Simulation summary

compound & space group & system & theory & remark & strain normal to the (0001) plane [%] \\
\hline
InSbGeTe4 & R3m & +2% biaxial strain in the (0001) plane & r2SCAN+rVV10 & - & -2.228 \\
LaBiAl2O6 & R3 & +2% biaxial strain in the (0001) plane & DFT-r2SCAN & - & -0.810 \\
Ga$_3$InP$_3$Sb & R3m & +0.5% biaxial strain in the (0001) plane & DFT-r2SCAN & - & -0.223 \\
AlCNb$_2$ & R$\bar{3}$m & +1.5% biaxial strain in the (0001) plane & DFT-r2SCAN & - & -1.176 \\
Ag$_2$BiCl$_6$Tl & R3 & +2% biaxial strain in the (0001) plane & DFT-r2SCAN & - & -3.020 \\
HfI$_6$Ru & P$\bar{3}$1m & +1.5% biaxial strain in the (0001) plane & HSE06+D3 & - & -0.209 \\
As$_3$In$_6$NP$_2$ & P3m1 & +2% biaxial strain in the (0001) plane & DFT-r2SCAN & - & -1.145 \\
InAl2P3 & P3m1 & -0.5% biaxial strain in the (0001) plane & DFT-r2SCAN & - & 0.265 \\
S$_2$Se$_4$Sn$_3$ & P$\bar{3}$m1 & +1.5% biaxial strain in the (0001) plane & HSE06+D3 & - & -0.945 \\
AlGa$_3$Mg$_2$O$_8$ & R3m & -2.25% biaxial strain in the (0001) plane & DFT-r2SCAN & - & 1.416 \\
ordered Ba$_{0.5}$Ca$_{0.5}$S & R$\bar{3}$m & +0.8% biaxial strain in the (0001) plane & DFT-HSE06 & - & -0.611 \\
MgZnSeTe & R3m & +0.8% biaxial strain in the (0001) plane & DFT-r2SCAN & - & -0.557 \\
Mn$_6$N & P$\bar{3}$1m & -1.6% biaxial strain in the (0001) plane & DFT-r2SCAN & - & 1.421 \\
Ti2Se & P63/mmc & -2.4% biaxial strain in the (0001) plane & DFT-r2SCAN & - & 1.455 \\
AsBiO$_6$Sr & P312 & -2.4% biaxial strain in the (0001) plane & DFT-HSE06 & - & 2.154 \\
palmierite-type Ba$_3$Nb$_2$O$_8$ & - & -0.8% biaxial strain in the (0001) plane & DFT-r2SCAN & - & 0.544 \\
GeMgO$_6$Sc$_2$ & P$\bar{3}$m1 & +1.6% biaxial strain in the (0001) plane & DFT-r2SCAN & - & -2.953 \\
BaCuGaPd & R3m & -3% biaxial strain in the (0001) plane & DFT-r2SCAN & - & 2.242 \\
InTi$_5$ & P$\bar{6}$2m & +1% biaxial strain in the (0001) plane & DFT-r2SCAN & - & -0.626 \\
HfTe$_2$ (hafnium ditelluride) & P6$_3$mc & -2% biaxial strain in the (0001) plane & r2SCAN+rVV10 & - & 1.011 \\
B$_3$P$_2$Sb & P3m1 & -0.75% biaxial strain in the (0001) plane & DFT-r2SCAN & - & 0.163 \\
ordered CdS$_{0.5}$Se$_{0.5}$ & R3m & +1.5% biaxial strain in the (0001) plane & DFT-r2SCAN & - & -1.336 \\
CaZn3SeTe3 & R3m & +0.8% biaxial strain in the (0001) plane & DFT-r2SCAN & - & -0.536 \\
CeCuGe & P6$_3$/mmc & +1.6% biaxial strain in the (0001) plane & DFT-PBEsol & - & -2.611 \\
Al$_3$As$_4$B$_3$Sb$_2$ & P3m1 & +1.5% biaxial strain in the (0001) plane & DFT-r2SCAN & - & -0.541 \\
Mg$_3$Mn$_3$Se$_4$Te$_2$ & P3m1 & +2% biaxial strain in the (0001) plane & DFT-HSE06 & not the ground state & -1.656 \\
r-BN & R3m & +0.75% biaxial strain in the (0001) plane & r2SCAN+rVV10 & - & 0.048 \\
Al$_2$As$_2$BP & P3m1 & -0.5% biaxial strain in the (0001) plane & DFT-r2SCAN & - & 0.210 \\
CdSSeZn & P3m1 & -0.8% biaxial strain in the (0001) plane & DFT-HSE06 & - & 0.571 \\
CoRhTa & P6$_3$/mmc & +3% biaxial strain in the (0001) plane & DFT-r2SCAN & - & -1.800 \\
RbAlPH & P63mc & +3% biaxial strain in the (0001) plane & DFT-HSE06 & - & -1.789 \\
CuLaO$_2$ & P6$_3$/mmc & -0.5% biaxial strain in the (0001) plane & DFT-r2SCAN & - & 0.378 \\